DFT results

Compound  Case  Method  Length of the V–F bond [Å]  V–O<sub>oxo</sub> distance [Å]  V–O distance to the hydroxido ligand [Å]
aqueous [VOF(OH)2]  tetrahedral, singlet  B3LYP-D4/C-PCM with no outer waters  1.768  1.570  1.756